DFT results

Crystal; System; Method; Remark; Result
amorphous In-Ga mixed oxide with a molar In-to-Ga ratio of 1:2; "Ga atom (bonded to 5 O; 3.63 Å from the defect) at an O vacancy holding one H (charge -1; as H on metal; the missing O was bonded to 3 Ga; nearest metals Ga at 2.0 Å, Ga at 2.0 Å, Ga at 2.6 Å, In at 3.2 Å and Ga at 3.3 Å)"; LAK on r²SCAN geometries; "such values missed their lab check; a learned potential made the glass; metals trap two of the electrons, and in HSE06 such forms are almost never as stable as charge +1"; ⁷¹Ga quadrupole coupling constant (C_Q) -19.5 MHz
Ga2O3 in the amorphous state; "Ga atom (bonded to 4 O; 3.00 Å from the defect) at interstitial H (charge +1; as a hydroxyl; nearest metals Ga at 2.3 Å, Ga at 2.4 Å, Ga at 2.7 Å, Ga at 2.7 Å and Ga at 3.0 Å)"; r2SCAN; "such values missed their lab check; a learned potential made the glass"; "⁷¹Ga quadrupole coupling constant (C_Q) 14.5 MHz; η_Q 0.21"
a-In–Ga–Zn–O with cation ratio In:Ga:Zn = 1:4:1; "Ga atom (bonded to 4 O; 3.95 Å from the defect) at interstitial H (charge -1; as a hydroxyl; nearest metals Zn at 2.3 Å, Ga at 2.3 Å, In at 2.5 Å, Ga at 2.8 Å and Ga at 3.0 Å)"; LAK on r²SCAN geometries; "such values missed their lab check; a learned potential made the glass; metals trap two of the electrons, and in HSE06 such forms are almost never as stable as charge +1; the sign means little, as η is near 1"; ⁷¹Ga quadrupole coupling constant (C_Q) -9.3 MHz
amorphous In-Ga mixed oxide with a molar In-to-Ga ratio of 1:5; Ga atom (bonded to 4 O at 1.79 to 1.89 Å) (the lower in coupling of 2 such), defect-free, melt-quenched sample 6; r2SCAN; "such values missed their lab check; a learned potential made the glass"; "⁷¹Ga quadrupole coupling constant (C_Q) -20.3 MHz; η_Q 0.44"
amorphous Ga-Zn oxide (Ga:Zn = 1:1); "Ga atom (bonded to 5 O; 3.98 Å from the defect) at an O vacancy holding two H (charge +2; as one H on metal and a hydroxyl; the missing O was bonded to 2 Ga and 1 Zn; nearest metals Ga at 1.7 Å, Ga at 1.9 Å, Zn at 2.3 Å, Zn at 2.7 Å and Ga at 3.4 Å)"; HSE06 on r²SCAN geometries; "such values missed their lab check; a learned potential made the glass"; ⁷¹Ga quadrupole coupling constant (C_Q) -23.1 MHz
amorphous In-Ga-Zn oxide (In:Ga:Zn = 2:3:1); Ga atom (bonded to 4 O at 1.80 to 1.91 Å) (the lower in coupling of 2 such), defect-free, quenched sample 4; HSE06 on r²SCAN geometries; "such values missed their lab check; a learned potential made the glass"; ⁷¹Ga quadrupole coupling constant (C_Q) -17.4 MHz
amorphous Ga-Zn mixed oxide with a molar Ga-to-Zn ratio of 1:2; "Ga atom (bonded to 4 O; to 5 O without the defect; 2.42 Å from the defect) at an O vacancy (charge 0; the missing O was bonded to 3 Ga; nearest metals Ga at 1.4 Å, Ga at 1.7 Å, Ga at 2.4 Å, Zn at 3.4 Å and Zn at 3.7 Å)"; r2SCAN; "such values missed their lab check; a learned potential made the glass; includes a lasting rearrangement of the glass"; "⁷¹Ga quadrupole coupling constant (C_Q) -21.8 MHz; η_Q 0.76"
a-In–Ga–Zn–O with cation ratio In:Ga:Zn = 3:2:1; "Ga atom (bonded to 4 O; to 5 O without the defect; 3.90 Å from the defect) at an O vacancy holding one H (charge -1; as H on metal; the missing O was bonded to 2 In and 2 Ga; nearest metals Ga at 1.7 Å, Ga at 1.9 Å, In at 2.9 Å, In at 3.4 Å and In at 3.4 Å)"; LAK on r²SCAN geometries; "such values missed their lab check; a learned potential made the glass; it may ionize in a larger cell; metals trap two of the electrons, and in HSE06 such forms are almost never as stable as charge +1; includes a lasting rearrangement of the glass"; ⁷¹Ga quadrupole coupling constant (C_Q) 22.4 MHz